Calculated properties

compound & symmetry & case & theory & remark & result \\
\hline
CaCo2Si2 & I4/mmm & - & RPBE & not checked against measurements & ballistic-limit conductance per cross-sectional area, current crossing the (001) plane 0.538 ×10¹⁵ S/m²; ballistic-limit conductance per cross-sectional area, current crossing the (100) plane 0.443 ×10¹⁵ S/m²; ballistic-limit conductance per cross-sectional area, current crossing the (110) plane 0.440 ×10¹⁵ S/m²; ballistic-limit conductance per cross-sectional area, current crossing the (101) plane 0.464 ×10¹⁵ S/m²; ballistic-limit conductance per cross-sectional area, current crossing the (111) plane 0.447 ×10¹⁵ S/m²; mean ballistic G/A, averaged over all planes 0.477 ×10¹⁵ S/m² \\
PV2 & Pnma & relaxed using the r2SCAN functional, b the shortest axis and c the longest & HSE06 & - & ballistic-limit conductance per cross-sectional area, current crossing the (001) plane 0.533 ×10¹⁵ S/m²; ballistic-limit conductance per cross-sectional area, current crossing the (100) plane 0.642 ×10¹⁵ S/m²; ballistic-limit conductance per cross-sectional area, current crossing the (010) plane 0.564 ×10¹⁵ S/m²; ballistic-limit conductance per cross-sectional area, current crossing the (110) plane 0.573 ×10¹⁵ S/m²; ballistic-limit conductance per cross-sectional area, current crossing the (101) plane 0.599 ×10¹⁵ S/m²; ballistic-limit conductance per cross-sectional area, current crossing the (011) plane 0.563 ×10¹⁵ S/m² \\
Mg3In & P63/mmc & r2SCAN structure & PBEsol & - & ballistic-limit conductance per cross-sectional area, current crossing the (0001) plane 0.762 ×10¹⁵ S/m²; ballistic-limit conductance per cross-sectional area, current crossing the (10-10) plane 0.712 ×10¹⁵ S/m²; ballistic-limit conductance per cross-sectional area, current crossing the (11-20) plane 0.732 ×10¹⁵ S/m²; ballistic-limit conductance per cross-sectional area, current crossing the (10-11) plane 0.760 ×10¹⁵ S/m² \\
In4LaNi & Cmcm & r²SCAN meta-GGA geometry, axes labelled b, c, a from longest to shortest & PBEsol & - & ballistic-limit conductance per cross-sectional area, current crossing the (001) plane 0.421 ×10¹⁵ S/m²; ballistic-limit conductance per cross-sectional area, current crossing the (100) plane 0.447 ×10¹⁵ S/m²; ballistic-limit conductance per cross-sectional area, current crossing the (010) plane 0.313 ×10¹⁵ S/m²; ballistic-limit conductance per cross-sectional area, current crossing the (110) plane 0.439 ×10¹⁵ S/m²; ballistic-limit conductance per cross-sectional area, current crossing the (101) plane 0.435 ×10¹⁵ S/m²; ballistic-limit conductance per cross-sectional area, current crossing the (011) plane 0.402 ×10¹⁵ S/m² \\